Q: What does TM give for Sr3Ga3Ge2TaO14 (space group P321) (+1% biaxial strain in the (0001) plane) (remark: doubtful)?
A: The hole conductivity effective mass (directional harmonic mean) is 3.169 m₀.

Task: estimate the GFN1-xTB (tight binding) result for tetragonal In8As7Sb (space group I-42m).
Answer: atomic volume 29 Å³ per atom

Task: estimate the r2SCAN result for monoclinic Au3Pd7 (space group C2/m).
Answer: Debye characteristic temperature from elastic data 228.9 K

Task: estimate the r2SCAN result for delafossite ScCuO2 (space group R-3m) (+3% biaxial strain in the (0001) plane).
Answer: energy relative to the unstrained structure 15.38 meV/atom and average in-plane stress (tensile positive) 6.442 GPa